[HSE06+D3] Hg2CdSe2S (Cmc21): calculated band gap = 0.7 eV
[DFT-r2SCAN] Nb4PTe4 (Pbam): bulk modulus B = 18 GPa
[DFT-r2SCAN] ScTi3N (Pmn21): shear modulus G = 59 GPa, tensile modulus = 151 GPa
[DFT-r2SCAN] hcp technetium (#194): net magnetization = 0.0 μ_B/atom